Formula & Space group & Case & Theory & Remark & Result \\
\hline
(La, Na) co-doped Ruddlesden-Popper Sr$_2$TiO$_4$ (2 La and 2 Na on Sr sites per 4 formula units) & - & lowest arrangement found, stress-free, space group Cmm2 & r²SCAN+rVV10 & not checked against measurements & mean bond length of Ti 1.919 Å; shortest bond of Ti 1.771 Å; effective coordination number of Ti 5.3; largest displacement of Ti from its ideal site 0.25 Å; largest displacement of O from its ideal site 0.22 Å \\
borophosphosilicate glass (BPSG) with 3 B and 2 P atoms per 14 Si atoms (Si$_{28}$B$_6$P$_4$O$_{75}$ cell) & - & one HCl molecule, bottleneck ring of one model cell (8 Si, 2 B, 1 P, 11 O), center-to-nearest-atom distance 1.31 Å in the undisturbed glass, minimum contact distance 2.19 Å (H···O) & transition-state theory on r²SCAN+rVV10 & not checked against measurements; the glass is a bond-switching model; for the intact gas, which may also react with the glass; uncertain by an order of magnitude or more; a real film may be far more permeable & log10 of the permeability in mol/(m s Pa) (that cell's, dilute gas, 200 °C) -28.8; log10 of the permeability in mol/(m s Pa) (that cell's, dilute gas, 400 °C) -24.6; log10 of the permeability in mol/(m s Pa) (that cell's, dilute gas, 900 °C) -20.2 \\
180° ferroelectric domain wall lying in the (21$\bar{3}$0) plane of wurtzite Al$_{0.500}$Sc$_{0.500}$N & - & IDB* wall with one kink per 2.5 unit cells, moving by kink propagation, one random alloy configuration with 216 sites & LDA on r²SCAN+rVV10 geometries & not checked against measurements & wall energy 154 mJ/m² \\
pair of neutral Al and Zr atoms in vacuum & - & lowest-energy state found, separate α and β spatial orbitals & scalar-relativistic Hartree-Fock & unlike r2SCAN's & net number of unpaired spins (0.45 Å apart) 3; net number of unpaired spins (0.6 Å apart) 3; net number of unpaired spins (0.7 Å apart) 3; net number of unpaired spins (1 Å apart) 5; net number of unpaired spins (1.1 Å apart) 5; net number of unpaired spins (1.8 Å apart) 5 \\
gas-phase reaction NbCl5 + SiH4 → NbHCl4 + SiH3Cl & - & - & transition-state theory on ωB97M-V//PBE0-D3(BJ) & not checked against measurements & log10 of the rate per molecule in s⁻¹ under 100 Pa of the co-reactant (200 °C) -5.0; log10 of the rate per molecule in s⁻¹ under 100 Pa of the co-reactant (300 °C) -3.6; log10 of the rate per molecule in s⁻¹ under 100 Pa of the co-reactant (400 °C) -2.6 \\
amorphous HfO$_2$ surface bearing 6.7 OH groups per nm² & - & butanal adsorbed, slab cell with a surface area of 1.19 nm² & r²SCAN+rVV10 & one patch of a glass that a learned potential made & shortest distance from the molecule's O to the surface's Hf 2.38 Å; net Bader charge of the adsorbed molecule 0.00 e \\
bare Mo(110) & - & Cl atom (bonded to 3 Mo of the surface) of the adsorbed product of the step TiCl4 → TiCl3* + Cl*, coverage 0.89 per nm² & PBEsol ΔSCF on r²SCAN+rVV10 geometries & its lab check passed, but had no case like this; the product may have lower forms & core-level Cl 2p3/2 binding energy (from the Fermi level, calibrated to one measured line) 199.44 eV \\
SiH overlayer on the Si-terminated (011) face of IrSi (b < a < c axis setting) & - & lateral cell area: 1.57 nm² & optB88-vdW//rev-vdW-DF2 & not checked against measurements & mean formation energy per adsorbate (0.6 per nm², against SiH4(g) and H2(g)) -0.82 eV; mean formation energy per adsorbate (2.5 per nm², against SiH4(g) and H2(g)) -1.12 eV; mean formation energy per adsorbate (5.7 per nm², against SiH4(g) and H2(g)) -0.96 eV; mean formation energy per adsorbate (6.4 per nm², against SiH4(g) and H2(g)) -0.88 eV; mean formation energy per adsorbate (7.6 per nm², against SiH4(g) and H2(g)) -0.75 eV; mean formation energy per adsorbate (12.7 per nm², against SiH4(g) and H2(g)) -0.35 eV \\
SiHBr_ads → SiH_ads + Br_ads on silicon-terminated NbSi$_2$(10$\bar{1}$2) & - & - & rev-vdW-DF2 & an earlier saddle may be higher & Si-Br distance in the transition state (breaking bond) 3.12 Å; magnitude of the transition state's imaginary frequency (rigid slab) 66 cm-1; net Bader charge on the adsorbate in the transition state -0.57 e; zero-point correction to the forward barrier -0.01 eV \\
ZnO (zinc oxide) & - & vanadium substituting for Zn, q = +3, defect density 1×10²⁰ cm⁻³, without phonon-carrier scattering, orientational average & HSE06 (partly with r²SCAN force constants) + T-matrix and Boltzmann transport & the same calculation in r2SCAN missed its lab check on dopants that give free carriers; the defect's scattering is probably a little low & lattice thermal conductivity at 200 K 39.8 W/(m K); lattice thermal conductivity at 400 K 21.3 W/(m K); lattice thermal conductivity at 600 K 14.7 W/(m K) \\
B2 AlRh & - & (110) surface orientation, in-plane transport direction orthogonal to [001], no grain boundaries, purely diffuse surface scattering & r²SCAN + a Boltzmann size-effect model & not checked against measurements; its bulk resistivity comes from a calculation that missed its lab check & thin-film resistivity at 295 K (5 nm thick) 12.8 μΩ cm; thin-film resistivity at 295 K (10 nm thick) 9.36 μΩ cm; thin-film resistivity at 295 K (20 nm thick) 7.19 μΩ cm \\
zinc-blende GeSi & F-43m & Ru on Si's site & r²SCAN & the spin is unsure & unpaired electrons (charge 0) 0.0; unpaired electrons (charge -1) 1; local moment on the Ru atom (charge -1, in its PAW sphere) 0.42 μB \\